When fcc Co is calculated with DFT-PBEsol (remark: doubtful), the mass per unit volume is 9.440 g/cm^3. Experimentally, it has a density of 8.7 g/cm³ (β, fcc (A1), 291 K). We ran DFT-PBE on CoO2SrTe (P4/mmm) and found that its mass per unit volume is 5.608 g/cm^3, its mean nearest-neighbor separation is 2.367 Å, its unit cell dimension a is 4.195 Å, its lattice parameter c is 5.150 Å and its mean distance d_avg of the 2 nearest atoms from the Te site is 2.575 Å. When LuO8Ta2Y (P2) is calculated with DFT (LDA), the mass per unit volume is 9.068 g/cm^3, the mean nearest-neighbor separation is 1.963 Å, the unit cell dimension a is 5.032 Å, the lattice constant b is 5.303 Å, the lattice parameter c is 5.205 Å and the lattice angle β of the conventional cell is 96.34 degrees. When rock salt CCr is calculated with DFT-PBEsol, the mass per unit volume is 6.490 g/cm^3, the mean nearest-neighbor separation is 2.016 Å, the unit cell dimension a is 4.031 Å and the mean distance d_avg of the 6 nearest atoms from the C site is 2.016 Å. Experimentally, it has a = 4.03 Å (NaCl type). When Al2As6B3Ga (P3m1) is calculated with DFT-r2SCAN, the mass per unit volume is 4.616 g/cm^3, the mean nearest-neighbor separation is 2.199 Å, the unit cell dimension a is 3.674 Å and the lattice parameter c is 18.64 Å. We ran DFT-r2SCAN on CdO6Pt3 (Cmmm) and found that its mass per unit volume is 11.13 g/cm^3, its mean nearest-neighbor separation is 2.036 Å, its unit cell dimension a is 7.243 Å, its lattice constant b is 10.22 Å, its lattice parameter c is 3.197 Å and its mean distance d_avg of the 8 nearest atoms from the Cd site is 2.406 Å. We ran rev-vdW-DF2 on AsB (P63/mmc) and found that its mass per unit volume is 3.863 g/cm^3, its mean nearest-neighbor separation is 1.958 Å, its unit cell dimension a is 3.392 Å and its mean distance d_avg of the 3 nearest atoms from the As site is 1.958 Å. As measured, AsB (zincblende, F-43m) has a density of 5.22 g/cm³ (300 K). We ran DFT-PBEsol on NbO5W (Pmc21) and found that its mass per unit volume is 4.876 g/cm^3, its mean nearest-neighbor separation is 1.843 Å, its unit cell dimension a is 3.588 Å, its lattice constant b is 5.689 Å, its lattice parameter c is 11.90 Å and its mean distance d_avg of the 5 nearest atoms from the Nb site is 1.938 Å. We ran DFT-PBEsol on FIn (Pm-3m) and found that its mass per unit volume is 6.378 g/cm^3, its mean nearest-neighbor separation is 2.829 Å, its unit cell dimension a is 3.266 Å and its mean distance d_avg of the 8 nearest atoms from the In site is 2.829 Å. When SnSiO4 (P21212) is calculated with DFT-PBEsol, the mass per unit volume is 5.989 g/cm^3, the mean nearest-neighbor separation is 1.829 Å, the unit cell dimension a is 4.369 Å, the lattice constant b is 4.913 Å, the lattice parameter c is 5.446 Å and the mean distance d_avg of the 6 nearest atoms from the Sn site is 2.042 Å. We ran DFT-PBEsol on As2Bi2Nb3Ta (Pmm2) and found that its mass per unit volume is 10.77 g/cm^3, its mean nearest-neighbor separation is 2.690 Å, its unit cell dimension a is 3.581 Å, its lattice constant b is 3.593 Å, its lattice parameter c is 12.31 Å and its mean distance d_avg of the 6 nearest atoms from the Bi site is 2.818 Å. We ran rev-vdW-DF2 on B2N3Sc (Fmm2) and found that its mass per unit volume is 3.050 g/cm^3, its mean nearest-neighbor separation is 1.550 Å, its unit cell dimension a is 5.724 Å, its lattice constant b is 8.507 Å, its lattice parameter c is 4.857 Å and its mean distance d_avg of the 3 nearest atoms from the Sc site is 2.058 Å. We ran DFT-PBE on PbSnO3 (Amm2) and found that its mass per unit volume is 8.643 g/cm^3, its mean nearest-neighbor separation is 2.128 Å, its unit cell dimension a is 4.130 Å, its lattice constant b is 5.868 Å, its lattice parameter c is 5.929 Å and its mean distance d_avg of the 6 nearest atoms from the Sn site is 2.090 Å. Experimentally, PbSnO3 (phase not stated) has a density of 8.1 g/cm³. We ran DFT-PBEsol on CFe2Hf (Fm-3m) and found that its mass per unit volume is 11.65 g/cm^3, its mean nearest-neighbor separation is 2.410 Å, its unit cell dimension a is 5.565 Å and its mean distance d_avg of the 8 nearest atoms from the Hf site is 2.410 Å. When CoSi4Zr (Amm2) is calculated with DFT-PBEsol, the mass per unit volume is 5.219 g/cm^3, the mean nearest-neighbor separation is 2.455 Å, the unit cell dimension a is 3.675 Å, the lattice constant b is 3.537 Å, the lattice parameter c is 12.85 Å and the mean distance d_avg of the 10 nearest atoms from the Co site is 2.515 Å. We ran DFT-PBE on rock-salt InN (Fm-3m) and found that its mass per unit volume is 8.260 g/cm^3, its mean nearest-neighbor separation is 2.348 Å, its unit cell dimension a is 4.697 Å and its mean distance d_avg of the 6 nearest atoms from the In site is 2.348 Å. In the lab, InN (hexagonal, P63mc) shows a density of 6.88 g/cm³ (298 K). When In4NP2Sb (Cm) is calculated with DFT-r2SCAN, the mass per unit volume is 5.524 g/cm^3, the mean nearest-neighbor separation is 2.408 Å, the unit cell dimension a is 13.61 Å, the lattice constant b is 4.113 Å, the lattice parameter c is 7.182 Å and the lattice angle β of the conventional cell is 100.6 degrees. We ran DFT-PBEsol on In2SSb2SeTe4 (Imm2) and found that its mass per unit volume is 6.549 g/cm^3, its mean nearest-neighbor separation is 2.926 Å, its unit cell dimension a is 4.230 Å, its lattice constant b is 6.051 Å, its lattice parameter c is 21.69 Å and its mean distance d_avg of the 6 nearest atoms from the In site is 3.025 Å. We ran DFT-PBEsol on SeSr4Te3 (Pm-3m) and found that its mass per unit volume is 4.875 g/cm^3, its mean nearest-neighbor separation is 3.258 Å, its unit cell dimension a is 6.516 Å and its mean distance d_avg of the 6 nearest atoms from the Sr site is 3.258 Å. When C2MoSi (Pm) (ordered Pm structure with 50% unlike-atom pairs) is calculated with DFT-PBE, the mass per unit volume is 5.243 g/cm^3 and the mean nearest-neighbor separation is 1.936 Å. We ran DFT-PBE on CrN6Nb4Ta (P3m1) and found that its mass per unit volume is 9.041 g/cm^3, its mean nearest-neighbor separation is 2.196 Å, its unit cell dimension a is 2.934 Å, its lattice parameter c is 16.97 Å and its mean distance d_avg of the 6 nearest atoms from the Cr site is 2.126 Å. When TaTi2Si6 (C222) is calculated with DFT-r2SCAN, the mass per unit volume is 5.811 g/cm^3, the mean nearest-neighbor separation is 2.557 Å, the unit cell dimension a is 4.739 Å, the lattice constant b is 8.177 Å, the lattice parameter c is 6.565 Å and the d_avg (Si site to first-shell neighbours) is 2.778 Å. We ran DFT-PBE on B2Mn (P6/mmm) (remark: not the ground state) and found that its mass per unit volume is 5.617 g/cm^3, its mean nearest-neighbor separation is 1.903 Å, its unit cell dimension a is 2.984 Å, its lattice parameter c is 2.934 Å and its mean distance d_avg of the 12 nearest atoms from the Mn site is 2.263 Å. Measurements on B2Mn (P6/mmm) find a density of 5.3 g/cm³ (hexagonal, 298 K) and a = 3.009, c = 3.037 Å (hexagonal). We ran DFT-r2SCAN on AlLaO6Sc2 (R3) and found that its mass per unit volume is 5.063 g/cm^3, its mean nearest-neighbor separation is 2.000 Å, its unit cell dimension a is 5.444 Å, its lattice parameter c is 13.49 Å and its mean distance d_avg of the 6 nearest atoms from the La site is 2.557 Å.